Task: estimate the LAK on r²SCAN geometries result for a Ga atom (neighbours O at 1.84, 1.86, 1.91 and 1.94 Å; nearest metal Ga at 2.81 Å; 3.99 Å from the defect) at an O vacancy (charge +1; the missing O was bonded to 1 Ga and 2 Zn; nearest metals Ga at 1.8 Å, Zn at 2.6 Å, Zn at 2.8 Å, In at 3.0 Å and Ga at 3.7 Å) in amorphous InGaZnO4 of low density (4.75 g/cm³) (remark: not checked against measurements; a learned potential made the glass; the isotropic part lacks core polarization; this form is never the stable one in HSE06).
Answer: isotropic ⁶⁹Ga hyperfine coupling 28.3 MHz, principal ⁶⁹Ga hyperfine value (smallest in size) 26.8 MHz, principal ⁶⁹Ga hyperfine value (middle in size) 28.3 MHz and principal ⁶⁹Ga hyperfine value (largest in size) 29.8 MHz

Q: What does DFT (r2SCAN) give for a Ga atom (neighbours O at 1.86, 1.89 and 1.93 Å; nearest metal Zn at 2.80 Å; 1.69 Å from the defect) with the most spin in its sphere at an O vacancy (charge +1; the missing O was bonded to 3 Ga; nearest metals Ga at 1.7 Å, Ga at 2.4 Å, Zn at 3.3 Å, Zn at 3.4 Å and Ga at 3.5 Å) in amorphous gallium zinc oxide with an atomic Ga:Zn ratio of 2:1 (remark: not checked against measurements; a learned potential made the glass; this method's Ga and In couplings were 30 to 70% too small in two measured radicals; the isotropic part lacks core polarization; this form is never the stable one in HSE06)?
A: The isotropic ⁶⁹Ga hyperfine coupling is 3208 MHz, the principal ⁶⁹Ga hyperfine value (smallest in size) is 3132 MHz, the principal ⁶⁹Ga hyperfine value (middle in size) is 3135 MHz and the principal ⁶⁹Ga hyperfine value (largest in size) is 3356 MHz.

Q: What does DFT (r2SCAN) give for a Ga atom (neighbours O at 1.91, 1.92, 2.00 and 2.02 Å; nearest metal Ga at 2.87 Å; 1.79 Å from the defect) with the most spin in its sphere at an O vacancy (charge +1; the missing O was bonded to 2 Ga and 1 Zn; nearest metals Ga at 1.8 Å, Ga at 2.1 Å, Zn at 2.4 Å, Ga at 2.8 Å and Ga at 3.2 Å) in amorphous Ga-Zn oxide (Ga:Zn = 5:1) (remark: not checked against measurements; a learned potential made the glass; this method's Ga and In couplings were 30 to 70% too small in two measured radicals; the isotropic part lacks core polarization; this form is never the stable one in HSE06)?
A: The isotropic ⁶⁹Ga hyperfine coupling is 2477 MHz, the principal ⁶⁹Ga hyperfine value (smallest in size) is 2433 MHz, the principal ⁶⁹Ga hyperfine value (middle in size) is 2435 MHz and the principal ⁶⁹Ga hyperfine value (largest in size) is 2563 MHz.

Task: estimate the LAK on r²SCAN geometries result for a Ga atom (neighbours O at 1.92, 1.96, 1.97, 2.09, 2.14 and 2.17 Å; nearest metal Ga at 3.08 Å; 4.97 Å from the defect) at interstitial H (charge 0; as a hydroxyl; nearest metals Ga at 2.4 Å, Ga at 2.6 Å, Ga at 2.6 Å, Ga at 3.2 Å and Ga at 3.2 Å) in am-Ga2O3 (remark: not checked against measurements; a learned potential made the glass; the isotropic part lacks core polarization; this form is never the stable one in HSE06).
Answer: isotropic ⁶⁹Ga hyperfine coupling 224 MHz, principal ⁶⁹Ga hyperfine value (smallest in size) 219 MHz, principal ⁶⁹Ga hyperfine value (middle in size) 220 MHz and principal ⁶⁹Ga hyperfine value (largest in size) 233 MHz